Simulation summary

| Compound | Symmetry | Case | Method | Remark | Result |
|---|---|---|---|---|---|
| Tl3Al | P-6m2 | - | DFT (PBE) | doubtful | electronic density of states near the Fermi level (within about 0.2 eV) 0.344 states/eV per atom |
| PbVTiS$_{6}$ | - | two-dimensional crystal | DFT (PBEsol) | - | electronic density of states near the Fermi level (within about 0.2 eV) 0.259 states/eV per atom |
| BiGaCu$_{6}$ | P$\bar{6}$m2, #187 | - | DFT (PBE) | - | electronic density of states near the Fermi level (within about 0.2 eV) 0.308 states/eV per atom |
| Pt$_{4}$MgNa | P$\bar{6}$, #174 | - | LAK | - | electronic density of states near the Fermi level (within about 0.2 eV) 0.450 states/eV per atom |
| Sc$_{2}$Lu$_{2}$Si$_{3}$ | P$\bar{6}$m2, #187 | - | SCAN | - | electronic density of states near the Fermi level (within about 0.2 eV) 0.712 states/eV per atom |
| IrRhNiAl3 | P4mm | - | DFT (LDA) | - | electronic density of states near the Fermi level (within about 0.2 eV) 0.424 states/eV per atom |
| ordered TiGa$_{0.5}$Al$_{0.5}$ | Pmmm, #47 | - | DFT (PBEsol) | - | electronic density of states near the Fermi level (within about 0.2 eV) 0.824 states/eV per atom |
| CrWP$_{4}$ | Cm, #8 | on the lattice of WReP4 | DFT (r2SCAN) | - | electronic density of states near the Fermi level (within about 0.2 eV) 0.181 states/eV per atom |
| ordered Ti$_{0.5}$Zr$_{0.5}$N | P4/mmm, #123 | - | SCAN | - | electronic density of states near the Fermi level (within about 0.2 eV) 0.412 states/eV per atom; mean Fermi velocity ⟨v$_{F}$⟩ 7.445 10⁵ m/s |
| TaZrS$_{3}$Te | P3m1, #156 | - | PBE+D3(BJ) | - | electronic density of states near the Fermi level (within about 0.2 eV) 0.810 states/eV per atom |
| ordered Ba$_{0.5}$Ca$_{0.5}$NbO$_{3}$ | P4mm | - | vdW-DF-cx | - | electronic density of states near the Fermi level (within about 0.2 eV) 0.244 states/eV per atom |
| MoZrO$_{6}$ | Pmm2, #25 | -3% biaxial strain in the (100) plane | DFT (r2SCAN) | - | electronic density of states near the Fermi level (within about 0.2 eV) 0.911 states/eV per atom |
| Al$_{3}$Rh | R$\bar{3}$m, #166 | - | DFT (r2SCAN) | - | electronic density of states near the Fermi level (within about 0.2 eV) 0.432 states/eV per atom; mean Fermi velocity ⟨v$_{F}$⟩ 6.271 10⁵ m/s |
| B2 AlNi | Pm$\bar{3}$m, #221 | at 4.5 GPa | DFT (PBEsol) | - | electronic density of states near the Fermi level (within about 0.2 eV) 0.403 states/eV per atom; mean Fermi velocity ⟨v$_{F}$⟩ 7.125 10⁵ m/s |
| Bi$_{2}$AlTlHf | P$\bar{4}$m2, #115 | -2.4% biaxial strain in the (100) plane | DFT (PBEsol) | - | electronic density of states near the Fermi level (within about 0.2 eV) 0.682 states/eV per atom; energy difference ΔE with respect to the unstrained lattice 7.409 meV per atom; mean in-plane normal stress in the tension-positive convention -1.651 GPa |
| ZrHfCo$_{4}$Si$_{4}$ | C2/m, #12 | +2% biaxial strain in the (010) plane, other dimensions held | DFT (PBEsol) | - | electronic density of states near the Fermi level (within about 0.2 eV) 0.536 states/eV per atom; energy difference ΔE with respect to the unstrained lattice 14.82 meV per atom; mean in-plane normal stress in the tension-positive convention 8.635 GPa |